DFT results

SnO2 (P42/mnm) with F on 1.04% of the O sites (5.7×10²⁰ cm⁻³), periodic array of neutral dopants, at the undoped r2SCAN lattice, no spin-orbit coupling; LAK on r²SCAN geometries (remark: not checked against measurements); Fermi level above the conduction band edge (undoped host with as many electrons in jellium) 0.862 eV
gaseous Rh(OAc)2, name: bis(acetato)rhodium; ωB97M-V without VV10//ωB97X-D3(BJ) (remark: not checked against measurements); mean static electronic polarizability 13.8 Å³